Hf3ZrO8 [P-4m2] (-1% biaxial strain in the (001) plane) was studied in HSE06@PBE, where its theoretical minimum direct band gap equals 6.509 eV.
monoclinic BaCa₃Ge₄O₁₂ [Pm] was studied in LMBJ, where its theoretical minimum direct band gap equals 3.010 eV.
Within DFT-HSE06, cubic CaTiF₆ [Fm-3m] ((001) biaxial strain, ε∥ = +2%, ε⊥ = 0) is found to have a theoretical minimum direct band gap of 6.938 eV, an elastic strain energy of 5.666 meV per atom and a mean in-plane stress (negative in compression) of 2.911 GPa.
Within HISS, cubic Xe [Im-3m] (external pressure of 1.5 GPa) is found to have a theoretical minimum direct band gap of 7.930 eV and an optical transition energy (median) of 11.40 eV. As measured, Xe (solid, Fm-3m) at ambient pressure has a band gap of 9.27 eV.
Within MN12-SX, rhombohedral RaPtCl₆ [R-3m] ((0001) biaxial strain, ε∥ = +1.5%, ε⊥ = 0) is found to have a theoretical minimum direct band gap of 3.352 eV and an optical transition energy (median) of 9.418 eV.
Within DSH, H2CdF4 [C2/m] (at 7.5 GPa) is found to have a theoretical minimum direct band gap of 10.72 eV.
trigonal Al₃Cu₃SeS₅ [P31m] (same cell size and shape as Sc₃Cu₃SeS₅) was studied in DFT-HSE06, where its theoretical minimum direct band gap equals 2.262 eV and its orientationally averaged effective hole mass (harmonic average) equals 0.919 mₑ.
orthorhombic LaTaO₄ was studied in DFT-HSE06, where its theoretical minimum direct band gap equals 5.096 eV.